Compound	System	Theory	Remark	Result
clean (110) facet of RuAl	ordered monolayer of the sulfonic acid C8H18O3S (R-SO3H → RSO3* + ½ H2, R = octyl), surface density 3.99 molecules per nm², 1 in each cell	r²SCAN+rVV10 on rev-vdW-DF2 geometries	not checked against measurements; r2SCAN+rVV10's magnetism here may be an artefact	reaction energy per molecule relative to the uncoated surface and gas-phase molecules (negative = favorable) -2.31 eV; bare-surface work function Φ0 4.81 eV
clean (10-10) facet of AlN	ordered monolayer of the carboxylic acid C13H26O2 (R-COOH → RCOO* + H*, R = dodecyl, H* on a surface anion), surface density 2.59 molecules per nm², 2 in each cell	BEEF-vdW on rev-vdW-DF2 geometries	not checked against measurements	reaction energy per molecule relative to the uncoated surface and gas-phase molecules (negative = favorable) -5.03 eV
bare La₂O₃(0001) in its hexagonal polymorph	ordered monolayer of the alcohol C8H18O (R-OH → RO* + H*, R = octyl, H* on a surface anion), surface density 3.74 molecules per nm², 2 in each cell	BEEF-vdW on rev-vdW-DF2 geometries	not checked against measurements; includes a rearrangement of the surface	reaction energy per molecule relative to the uncoated surface and gas-phase molecules (negative = favorable) -1.27 eV
clean (100) facet of MgO	ordered monolayer of the alcohol C8H18O (R-OH → RO* + H*, R = octyl, H* on a surface anion), surface density 3.79 molecules per nm², 1 in each cell	BEEF-vdW on rev-vdW-DF2 geometries	not checked against measurements; protons moved, so the layer isn't quite the equation's product	reaction energy per molecule relative to the uncoated surface and gas-phase molecules (negative = favorable) -0.96 eV
clean alpha-Al₂O₃ (1-102)	ordered monolayer of the phosphonic acid C18H39O3P (R-PO(OH)2 → RPO3H* + H*, R = octadecyl, H* on a surface anion), surface density 2.74 molecules per nm², 2 in each cell	r²SCAN+rVV10 on rev-vdW-DF2 geometries	not checked against measurements; protons moved, so the layer isn't quite the equation's product	reaction energy per molecule relative to the uncoated surface and gas-phase molecules (negative = favorable) -5.64 eV
clean Re(0001) single-crystal surface	ordered monolayer of the carboxylic acid C5H10O2 (R-COOH → RCOO* + ½ H2, R = butyl), surface density 5.08 molecules per nm², 1 in each cell	rev-vdW-DF2	not checked against measurements	reaction energy per molecule relative to the uncoated surface and gas-phase molecules (negative = favorable) -1.74 eV; area-normalized reaction energy with respect to the uncoated substrate and the vapor (negative values favorable) -8.8 eV/nm²; bare-surface work function Φ0 5.26 eV
bare wurtzite ZnO(10-10)	ordered monolayer of the thiol C11H24OS (R-SH → RS* + H*, R = 11-hydroxyundecyl, H* on a surface anion), surface density 4.47 molecules per nm², 3 in each cell	optB88-vdW on rev-vdW-DF2 geometries	not checked against measurements	reaction energy per molecule relative to the uncoated surface and gas-phase molecules (negative = favorable) -3.15 eV
Ge(111), with one H on each top Ge atom	ordered monolayer of the alkene C12H7F17 (Ge-H* + R-CH=CH2 → Ge-CH2CH2R*, R = 1H,1H,2H,2H-perfluorodecyl), 2.41 molecules per nm², 1 per cell	BEEF-vdW on rev-vdW-DF2 geometries	not checked against measurements	reaction energy per molecule relative to the uncoated surface and gas-phase molecules (negative = favorable) -1.82 eV
pristine (001) facet of monoclinic-phase ZrO₂	ordered monolayer of the alcohol C18H38O (R-OH → RO* + H*, R = octadecyl, H* on a surface anion), surface density 2.48 molecules per nm², 2 in each cell	rev-vdW-DF2	not checked against measurements; the surface may rebuild to a lower form	reaction energy per molecule relative to the uncoated surface and gas-phase molecules (negative = favorable) -3.38 eV; area-normalized reaction energy with respect to the uncoated substrate and the vapor (negative values favorable) -8.4 eV/nm²
bare Ir(111)	ordered monolayer of the phosphonic acid C11H25O4P (R-PO(OH)2 → RPO3H* + ½ H2, R = 11-hydroxyundecyl), 5.24 molecules per nm², 1 per cell	rev-vdW-DF2	not checked against measurements; a thicker slab probably binds a little more strongly	reaction energy per molecule relative to the uncoated surface and gas-phase molecules (negative = favorable) -2.09 eV; area-normalized reaction energy with respect to the uncoated substrate and the vapor (negative values favorable) -10.9 eV/nm²
bare tetragonal SrTiO3(001), SrO-ended	ordered monolayer of the amine C4H11N (R-NH2 → RNH2*, R = butyl), surface density 4.95 molecules per nm², 3 in each cell	rev-vdW-DF2	not checked against measurements	reaction energy per molecule relative to the uncoated surface and gas-phase molecules (negative = favorable) -1.00 eV; area-normalized reaction energy with respect to the uncoated substrate and the vapor (negative values favorable) -5.0 eV/nm²
hydroxylated rutile SnO2(110), with 4.7 terminal OH and 4.7 bridging OH per nm²	ordered monolayer of the aminosilane C16H37NSi (O-H* + R-SiMe2(NMe2) → O-SiMe2R* + HNMe2, R = dodecyl), surface density 2.33 molecules per nm², 1 in each cell	rev-vdW-DF2	not checked against measurements; sensitive to the slab's thickness	reaction energy per molecule relative to the uncoated surface and gas-phase molecules (negative = favorable) -1.49 eV; area-normalized reaction energy with respect to the uncoated substrate and the vapor (negative values favorable) -3.5 eV/nm²
uncoated W₂N(001) in the tetragonal β-Mo₂N structure type	ordered monolayer of the phosphonic acid C12H27O3P (R-PO(OH)2 → RPO3H* + ½ H2, R = dodecyl), surface density 3.64 molecules per nm², 2 in each cell	rev-vdW-DF2	not checked against measurements; the uncoated surface has a lower, rebuilt form	reaction energy per molecule relative to the uncoated surface and gas-phase molecules (negative = favorable) -4.37 eV; area-normalized reaction energy with respect to the uncoated substrate and the vapor (negative values favorable) -15.9 eV/nm²
clean Ta(110) single-crystal surface	ordered monolayer of the carboxylic acid C12H24O2 (R-COOH → RCOO* + ½ H2, R = undecyl), surface density 5.21 molecules per nm², 2 in each cell	optB88-vdW on rev-vdW-DF2 geometries	not checked against measurements; a carboxylate has bent over, and binds through its carbon too	reaction energy per molecule relative to the uncoated surface and gas-phase molecules (negative = favorable) -4.38 eV
clean rutile TiO₂(110) slab	ordered monolayer of the phosphonic acid C11H25O4P (R-PO(OH)2 → RPO3H* + H*, R = 11-hydroxyundecyl, H* on a surface anion), surface density 2.61 molecules per nm², 1 in each cell	rev-vdW-DF2	not checked against measurements; sensitive to the slab's thickness	reaction energy per molecule relative to the uncoated surface and gas-phase molecules (negative = favorable) -3.45 eV; area-normalized reaction energy with respect to the uncoated substrate and the vapor (negative values favorable) -9.0 eV/nm²
bare Au(111)	ordered monolayer of the carboxylic acid C12H24O3 (R-COOH → RCOO* + ½ H2, R = 11-hydroxyundecyl), 5.49 molecules per nm², 2 per cell	optB88-vdW on rev-vdW-DF2 geometries	not checked against measurements; without the herringbone reconstruction	reaction energy per molecule relative to the uncoated surface and gas-phase molecules (negative = favorable) -1.27 eV
clean Cu(100) single-crystal surface	ordered monolayer of the thiol C7H8S (R-SH → RS* + ½ H2, R = benzyl), surface density 3.94 molecules per nm², 2 in each cell	BEEF-vdW on rev-vdW-DF2 geometries	not checked against measurements; without the metal adatoms that real thiolates bind	reaction energy per molecule relative to the uncoated surface and gas-phase molecules (negative = favorable) -1.28 eV
clean Ti(0001) single-crystal surface	ordered monolayer of the carboxylic acid C9H18O2 (R-COOH → RCOO* + ½ H2, R = octyl), surface density 5.39 molecules per nm², 2 in each cell	rev-vdW-DF2	not checked against measurements; r2SCAN+rVV10's magnetism here may be an artefact; a carboxylate has bent over, and binds through its carbon too; without spin, though the layer may be magnetic	reaction energy per molecule relative to the uncoated surface and gas-phase molecules (negative = favorable) -5.12 eV; area-normalized reaction energy with respect to the uncoated substrate and the vapor (negative values favorable) -27.6 eV/nm²
clean Pt(111) single-crystal surface	ordered monolayer of the phosphonic acid C10H6F17O3P (R-PO(OH)2 → RPO3H* + ½ H2, R = 1H,1H,2H,2H-perfluorodecyl), surface density 2.5 molecules per nm², 1 in each cell	BEEF-vdW on rev-vdW-DF2 geometries	not checked against measurements	reaction energy per molecule relative to the uncoated surface and gas-phase molecules (negative = favorable) -1.05 eV; bare-surface work function Φ0 5.91 eV
bare CoSi2(111), ending in a Si-Co-Si trilayer	ordered monolayer of the amine C10H6F17N (R-NH2 → RNH2*, R = 1H,1H,2H,2H-perfluorodecyl), surface density 2.34 molecules per nm², 2 in each cell	optB88-vdW on rev-vdW-DF2 geometries	not checked against measurements	reaction energy per molecule relative to the uncoated surface and gas-phase molecules (negative = favorable) -2.01 eV
bare TiN(100)	ordered monolayer of the thiol C6H5F9S (R-SH → RS* + ½ H2, R = 1H,1H,2H,2H-perfluorohexyl), 3.74 molecules per nm², 2 per cell	optB88-vdW on rev-vdW-DF2 geometries	not checked against measurements	reaction energy per molecule relative to the uncoated surface and gas-phase molecules (negative = favorable) -1.91 eV
bare Rh(111)	ordered monolayer of the amine C4H11N (R-NH2 → RNH2*, R = butyl), 4.6 molecules per nm², 2 per cell	optB88-vdW on rev-vdW-DF2 geometries	not checked against measurements	reaction energy per molecule relative to the uncoated surface and gas-phase molecules (negative = favorable) -1.38 eV
clean Al(111) single-crystal surface	ordered monolayer of the carboxylic acid C7HF5O2 (R-COOH → RCOO* + ½ H2, R = pentafluorophenyl), surface density 3.63 molecules per nm², 2 in each cell	BEEF-vdW on rev-vdW-DF2 geometries	not checked against measurements; a thicker slab binds a little more weakly	reaction energy per molecule relative to the uncoated surface and gas-phase molecules (negative = favorable) -2.19 eV
adsorbate-free θ-phase TaN(0001) with Ta as the top layer	ordered monolayer of the thiol C18H38S (R-SH → RS* + ½ H2, R = octadecyl), surface density 4.48 molecules per nm², 1 in each cell	optB88-vdW on rev-vdW-DF2 geometries	not checked against measurements; the uncoated surface has a lower, rebuilt form	reaction energy per molecule relative to the uncoated surface and gas-phase molecules (negative = favorable) -4.98 eV